First-principles data

DFT-PBEsol gives the (10$\bar{1}$0) surface plane of LuF$_{3}$ [P$\bar{3}$m1] (film 13.4 angstroms in thickness) (remark: doubtful: it includes the strain energy of another functional's geometry) a specific surface energy of 0.33 J m-2.

DFT-PBE predicts that the (10$\bar{1}$0) surface plane of CoPd [R$\bar{3}$m] (film 4.6 angstroms in thickness) has a work function φ of 4.73 eV.

MACE-MPA-0 (machine-learned potential) predicts that S substituting for N (site 2 of 4) in alpha-Si3N4 [P31c] (1 in 16) has a substitutional energy of 3.66 eV.

HSE06@PBE gives a neutral Al antisite on the In site in InAlN$_{2}$ [Pmc2$_{1}$] (calculated in a cell of 32 atoms) a calculated largest energy gap near the Fermi level of 2.411 eV and a calculated energy gap between occupied and unoccupied states of 2.411 eV. In experiments on Al0.5In0.5N (alloy, wurtzite, P63mc), the optical gap is 2.56 eV (film, sputtered on sapphire, degenerate n-type 10^20-10^21 cm-3, Burstein-Moss shifted).

SevenNet-l3i5 (machine-learned potential) gives a neutral Pt antisite on the Ge site in Pt$_{6}$Ge$_{2}$Si [P31m] (pure-element reservoirs, 27-atom supercell) a defect formation energy of 0.94 eV.

DFT-PBEsol gives the (110) surface plane of rutile IrO$_{2}$ (film 6.3 angstroms in thickness) an electronic DOS in a window of about ±0.2 eV centered on the Fermi energy of 0.635 states/eV per atom.

DFT-PBE gives the (110) surface plane of InAs (film 6.6 angstroms in thickness) a mean NN distance of 2.670 Å, an extent of the slab's atomic coordinates along the surface normal of 4.875 Å and a shortest nearest-neighbor distance of 2.654 Å.

optB88-vdW gives a 2D slab of 3R-NbS$_{2}$ (2-layer stack) a work function φ of 6.36 eV.

DFT-PBE gives the (11$\bar{2}$0) surface plane of GaAlInP$_{3}$ [P3m1] (film 4.0 angstroms in thickness) an EA of 3.70 eV.

PET-OMat-S (machine-learned potential) predicts that TaNb$_{3}$N$_{4}$O$_{4}$ [P1] has a volume of 11.1 Å³/atom.

MACE-MPA-0 (machine-learned potential) gives La$_{2}$GaAlO$_{6}$ [R$\bar{3}$] (remark: doubtful: the cell is unstable against strain in DFT) a bulk modulus of 180 GPa.

DFT-r2SCAN gives a Pb atom occupying a Hf lattice site in TiHfCN [R3m] (1 out of 7) an electronic DOS in a window of about ±0.4 eV centered on the Fermi energy of 0.298 states/eV per atom.